{"formula": "InSbSe", "sg": "Pm", "xc": "rVV10", "min. optical phonon freq. at Γ (imag. as negative) [1/cm]": 31.11}